Formula  Case  Theory  Remark  Result
amorphous In-Ga-Zn oxide (In:Ga:Zn = 1:4:1)  O vacancy (charge +1; the missing O was bonded to 2 Ga and 1 Zn; nearest metals Ga at 1.8 Å, Ga at 1.9 Å, Zn at 2.2 Å, Zn at 3.6 Å and Zn at 3.7 Å)  r²SCAN  not checked against measurements; a learned potential made the glass; this form is never the stable one in HSE06  rms width of the whole ESR spectrum from In, Ga and H hyperfine coupling 59.1 mT; RMS field spread σB of the whole In, Ga and H EPR hyperfine pattern about its center of gravity (largest single-nucleus contribution excluded) 24.5 mT; spin delocalization (participation ratio, fraction of the ~170-atom cell) 0.047
p(2×2)-O/Ir(111) (0.25 ML, fcc hollow)  C atom (in CH3In; bonded to 3 H and In) of reacted InMe3 (split into CH3In (on Ir) and 2 × CH3 (on Ir)), adsorbed at a surface density of 0.98 × 10¹⁴ per cm²  PBEsol ΔSCF on r2SCAN+rVV10 geometries  not checked against measurements; other products may be lower  ΔEB(C 1s) relative to gas-phase TMIn (C bound to 3 H and In), with Φ of the adsorbate-free surface added to the adsorbate's EB 0.20 eV